Calculated properties

## tetragonal Ti-Mn-Co compound TiMnCo2 (No. 123)
RPA@PBEsol results
remark: doubtful: it includes the strain energy of another functional's geometry
formation energy: -0.25 eV per atom

## monoclinic In4Sb3PS4 (No. 8)
GGA-PBEsol results
formation energy: -0.31 eV per atom